First-principles data

With r2SCAN+rVV10, we obtain for one W atom on a perfect, vacancy-free 1H-MoS$_2$ ML sheet (freestanding) (at the transition state for passing through) a normal distance to the central plane of the 2D layer of 0.38 angstrom, a Bader charge of W of 1.12 e, a Hirshfeld-partitioned spin magnetization on W of 0.03 μ_B, a total magnetisation of 0 μ_B, a nearest-neighbor W–S distance of 2.23 angstrom and a nearest-neighbor W–Mo distance of 2.43 angstrom.

Calculations on the gas-phase reaction H2O + SiCl(OSiH3)3 → HCl + Si(OH)(OSiH3)3 (second reactant: a molecular model of a chloride; surface modeled: silica) with r2SCAN-D4//ωB97X-D3(BJ) (remark: not checked against measurements) yield a ΔH$_{rxn}$ at 298 K of -13.7 kJ/mol.

With transition-state theory on r2SCAN+rVV10 (no better than guessing on published processes), we obtain for the initial uptake of bis(acetylacetonato)dicarbonylruthenium after the inhibitor (dimethylamino)trimethylsilane (100 Pa; a layer with a one-molecule gap in each cell wherever it stays, which leaves SiOCH with none) on adsorbate-free Ru(0001) against model SiOCH (methylated a-SiO$_2$, 2.8 Si-bound CH$_3$ and 1.4 OH per square nanometre) (precursor at 10 Pa) (remark: this method missed its lab check on sticking probabilities; first steps on ideal surfaces, not a film's selectivity; one patch of a glass that a learned potential made; the limits are for a further step that takes 1 s or no time; the slab may have a lower form; this approach missed its lab check on selectivity; uptake on Ru(0001) may be too high) a lower limit of log10 of the uptake-rate ratio Ru(0001)/SiOCH at 150 °C of 10.5 and an upper limit of log10 of the uptake rate on Ru(0001) over that on SiOCH at 150 °C of 12.1.

With rev-vdW-DF2, we obtain for CH2 adsorbed on Sc/Si-terminated ScSi(010) (axes c < a < b) (remark: this method missed its lab check; the program warned about an electronic state) an E$_{form}$ using CH$_4$ gas and H$_2$ gas as references of 1.13 eV.